Calculated properties

Task: estimate the r2SCAN+U+rVV10 result for monoclinic Fe₃O₄(OH)·2H₂O (#9).
Answer: magnetic moment per atom 0.0 Bohr magnetons per atom

Q: What does r2SCAN meta-GGA give for Th5Fe4OsC5H5 (P42/m)?
A: The magnetic moment per atom is 0.0 Bohr magnetons per atom.

Task: estimate the r2SCAN+rVV10 result for monoclinic Pb₈O₇S (#6).
Answer: magnetic moment per atom 0.0 Bohr magnetons per atom

Task: estimate the r2SCAN meta-GGA result for monoclinic Co₇Ge (cobalt germanide) (#12).
Answer: magnetic moment per atom 1.6 Bohr magnetons per atom

Q: What does r2SCAN+rVV10 give for CBi2 (P2/m)?
A: The magnetic moment per atom is 0.0 Bohr magnetons per atom.

Task: estimate the r2SCAN meta-GGA result for trigonal ThAg₂P₂ (thorium silver phosphide) (#164).
Answer: magnetic moment per atom 0.0 Bohr magnetons per atom

Q: What does r2SCAN meta-GGA give for CaFeC (P42/nnm)?
A: The magnetic moment per atom is 0.0 Bohr magnetons per atom.

Task: estimate the r2SCAN meta-GGA result for monoclinic FeAuSi₂ (iron gold silicide) (#9).
Answer: magnetic moment per atom 0.0 Bohr magnetons per atom

Q: What does r2SCAN meta-GGA give for trigonal Cs₃(CN)₂Cl (#164)?
A: The magnetic moment per atom is 0.0 Bohr magnetons per atom.

Task: estimate the r2SCAN+U result for monoclinic Fe₂Ti₂O₇ (iron titanium oxide) (#12).
Answer: magnetic moment per atom 0.0 Bohr magnetons per atom

Task: estimate the r2SCAN+D4 result for As2Te3 (Ia-3).
Answer: magnetic moment per atom 0.0 Bohr magnetons per atom

Q: What does r2SCAN+rVV10 give for tetragonal intermetallic Mg₂CrBi (#129)?
A: The magnetic moment per atom is 0.0 Bohr magnetons per atom.